Calculated properties

compound  symmetry  system  theory  remark  result  lab value
ZrNbSi2As2  P4mm  on the lattice of TiNbSi2As2  WC  -  calculated band gap 0.00 eV  -
Al2Ga3InSb6  #25  -  PET-OMAD-S (machine-learned potential)  -  E_f -0.11 eV per atom  -
Sr2ZnAsBi  #36  -  r²SCAN  -  hole effective mass mh* harmonically averaged over directions 0.146 m_e  -
AgY2Cd  #123  +2.4% equibiaxial strain in (001)  HISS  -  atomic volume 26.3 Å³/atom  -
W4Se5Te3  P3m1  -  optB86b-vdW  doubtful  hole effective mass mh* harmonically averaged over directions 1.247 m_e  -
HgAg2GeTe4  #82  +0.75% equibiaxial strain in (001)  MACE-MPA-0 (machine-learned potential)  without LO-TO splitting  highest-frequency Γ mode without LO–TO splitting 172 cm^-1  -
CaSiF6  R-3  -  HSE06  doubtful: it includes the strain energy of another functional's geometry  E_f -3.66 eV per atom  CaSiF6 (tetragonal): formation enthalpy = -2824 kJ/mol (298.15 K)
CuFe3  #194  -  HSE06  without LO-TO splitting  highest-frequency Γ mode without LO–TO splitting 260 cm^-1  -
Ca4AsS2Cl  I4/mmm  -  r²SCAN  -  E_f -2.20 eV per atom  -
W2N  #194  +0.8% equibiaxial strain in (0001)  BLYP  -  calculated band gap 0.00 eV  -
Mg5HgS3Se3  #156  -  BEEF-vdW  -  electron band mass 0.24 m_e  -
LaBa2AsO6  #12  -  PBEsol+D3  -  atomic volume 14.6 Å³/atom  -